Formula  Space group  System  Functional  Density of states N(E) averaged over approximately EF ± 0.2 eV [states/eV per atom]
Ta2Nb7  C2/m  -2% biaxial strain in the (100) plane  vdW-DF3-opt2  1.478